B2GP-PLYP-D3(BJ)//ωB97X-D3(BJ) predicts that gaseous RuBr3 (name: ruthenium tribromide) has a sextet energy relative to the quartet (without ZPE) of 0.30 eV and a doublet-state electronic energy with respect to the quartet state of 0.49 eV.

ωB97M-V//ωB97X-D3(BJ) predicts that gaseous ReH3⁻ (quartet, anion of: rhenium trihydride) (remark: the ion may have a lower form) has a sextet energy relative to the quartet (without ZPE) of 0.26 eV.

ωB97M-V//ωB97X-D3(BJ) gives gaseous W(CO)2⁺ (quartet, cation of: dicarbonyltungsten) (remark: a ground state's spin is unsure) a sextet energy relative to the quartet (without ZPE) of 0.06 eV.

PBE0-D3(BJ)//ωB97X-D3(BJ) predicts that gaseous W(NH2) (name: amidotungsten) (remark: a ground state's spin is unsure) has a sextet energy relative to the quartet (without ZPE) of -0.07 eV.